Simulation summary

Q: What does LAK on r2SCAN geometries give for an O atom (neighbours In at 2.04 Å (which has 4 O), In at 2.06 Å (5 O), In at 2.24 Å (6 O); 3.23 Å from the defect) at an O vacancy (charge +1; the missing O was bonded to 3 In and 1 Zn; nearest metals Zn at 1.8 Å, In at 2.0 Å, In at 2.3 Å, In at 2.5 Å and Ga at 3.6 Å) in amorphous InGaZnO₄ (a-InGaZnO₄) (remark: not checked against measurements; a learned potential made the glass; this form is never the stable one in HSE06)?
A: The isotropic ¹⁷O hyperfine coupling is -39.2 MHz, the principal ¹⁷O hyperfine value (smallest in size) is -27.4 MHz, the principal ¹⁷O hyperfine value (middle in size) is -27.5 MHz and the principal ¹⁷O hyperfine value (largest in size) is -62.8 MHz.

Task: estimate the PBEsol on rescaled r2SCAN geometries result for helium in an interstitial position in Mo in Im3̄m, #229 (most favorable site, He coordination: 4 Mo, reference state: He(g)) (remark: not checked against measurements).
Answer: solution energy (without zero-point energy) 5.18 eV and solution energy (with zero-point energy from r2SCAN) 5.27 eV

Q: What does r2SCAN on r2SCAN+rVV10 geometries give for a C atom (in C4F5; bonded to 2 F and C) of reacted hexafluorobutadiene (split into C4F5 (on Hf and O) and F (on Hf)) on pristine monoclinic HfO₂(1̄11) (surface coverage 0.76 nm⁻²) (remark: other products may be lower)?
A: The Bader charge of C (ground state) is 1.41 e.

Task: estimate the transition-state theory on HSE06-D3(BJ)//r2SCAN+rVV10 result for H2 adsorbed on methylated a-SiO₂ (SiOCH model, 2.8 Si-CH₃/nm², 1.4 OH/nm²) after the reaction O-H* + MoF₆ → O-MoF₅* + HF (supercell area 1.45 nm², p_gas = 10 Pa) (remark: not checked against measurements; one patch of a glass that a learned potential made; the slab may have a lower form).
Answer: log10 of the equilibrium fractional coverage by the intact molecule, ignoring reactions (250 °C) -6.9

Q: What does PBEsol give for Mn solute substituting for Rh at the 60° dislocation with Burgers vector 1/2⟨110⟩ in Rh in Fm3̄m, #225 (Burgers vector b = 1/2⟨110⟩, ξ = ⟨110⟩, glide on (111), linear defect density of 1 per 8.0 Å)?
A: The distance from Mn to its nearest atom (at the core) is 2.51 Å, the Löwdin charge of Mn (at the core) is 0.48 e, the Hirshfeld moment of Mn (at the core) is 2.49 μB, the distance of its best site from the core's centre is 3.1 Å and the excess Voronoi volume of its best site in the clean core is -2.5 %.

Task: estimate the ωB97M-V//ωB97X-D3(BJ) result for gaseous WH2Cl⁺ (triplet, cation of: chlorodihydridotungsten).
Answer: electronic energy of the quintet relative to the triplet 0.31 eV

Q: What does RPBE//rev-vdW-DF2 give for the reaction SiHF2* → SiF2* + H* on Ir(111) (remark: the saddle is mainly another motion than the bond's breaking)?
A: The activation barrier from the adsorbed reactant is 0.06 eV.

Q: What does r2SCAN-D4/SMD//B3LYP-D4 give for the aqueous cleavage of the Si-O bond of Si(OPO(OH)2)(OSiH3)2-OSiH3 (a cluster model of SiO2) by water (associative route in pure H₂O, 3 explicit waters in addition to the reactants) (remark: this method missed its lab check; the change with temperature is unreliable)?
A: The log10 of the Eyring rate per bond in s⁻¹ (80 °C, in pure water) is 2.4 and the log10 of the Eyring rate per bond in s⁻¹ (160 °C, in pure water) is 4.1.

Q: What does B2GP-PLYP-D3(BJ)//ωB97X-D3(BJ) give for the gas-phase dissociative ionization e⁻ + C6H5Br → Ph + Br⁺ + 2 e⁻ (parent molecule: bromobenzene) (remark: this method's mean absolute error is over its lab check's limit)?
A: The thermochemical threshold energy at 0 K is 15.17 eV.

Q: What does HSE06-D3(BJ)//r2SCAN+rVV10 give for the ligand transfer O* + NbCl5 → O-NbCl4* + Cl*, which hands Cl to a top Zn atom (originally bonded to 3 O) on bare wz-ZnO(101̄0) (periodic surface cell, 1.34 nm² in area) (remark: not checked against measurements)?
A: The adsorption energy before reaction (negative if bound) is -4.13 eV, the reaction energy (from the separated reactants to the product) is -4.35 eV and the reaction energy (from the separated reactants to the product, at the best site found) is -4.36 eV.

Q: What does TASK give for an O vacancy in the near-interface region of amorphous HfO₂ on a single MoS₂ layer (layer: amorphous HfO₂, distance from interface 1: 4.2 Å, bonded atoms: 3 Hf) (remark: one site in one model; one charge is only metastable; the same calculation in HSE06 missed its lab check)?
A: The transition level above valence band of monolayer MoS2 (+1/0) is 2.72 eV.

Q: What does r2SCAN+rVV10 give for 4H-SiC(0001), with one H on each top Si atom, after adsorbing 3.1 HCl per nm² (periodic surface cell, 0.98 nm² in area) (remark: a rebuilt layer, which a real surface needn't reach; on the hexagonally stacked one of this polytype's two terraces)?
A: The mean Bader charge before the modification (surface Si bonded to 1 Cl of the added atoms) is 2.87 e, the mean Bader charge after the modification (surface Si bonded to 1 Cl of the added atoms) is 2.94 e, the mean length of the intact back bonds to C before the modification (surface Si bonded to 1 Cl of the added atoms) is 1.879 Å and the mean length of the intact back bonds to C after the modification (surface Si bonded to 1 Cl of the added atoms) is 1.861 Å.

Q: What does rev-vdW-DF2 give for AlCl₃ in C2/m, #12?
A: The shortest Al-Cl distance is 2.336 Å and the shortest Cl-Cl distance is 3.161 Å.

Task: estimate the rev-vdW-DF2 result for CH₂CH* on Al/Sc-terminated Al₃Sc(111).
Answer: shortest bond from adsorbate C to surface Al 2.00 Å, shortest bond from adsorbate C to surface Sc 2.25 Å, longest C-H bond length within the adsorbate 1.12 Å and C-C bond length within the adsorbate 1.55 Å

Task: estimate the r2SCAN+rVV10 result for the reaction H* + H* → H2(g) (recombinative desorption) at two top atoms that surface each other across a trough (Si-H and Ge-H) on H-covered Si(110) (1.25 nm² cell) (remark: this method missed its lab check on barriers).
Answer: activation barrier 2.10 eV and reverse barrier (from the adsorbed products) 0.11 eV

Task: estimate the r2SCAN+rVV10//rev-vdW-DF2 result for the loss of one O atom from adsorbed RuOF₄ to the Ru(0001) surface, leaving RuF₄* and O* (remark: the same calculation in rev-vdW-DF2 missed its lab check; the saddle has no imaginary mode on a rigid slab).
Answer: activation barrier from the adsorbed reactant 0.02 eV and energy of the transition state relative to the gas-phase reactant -5.38 eV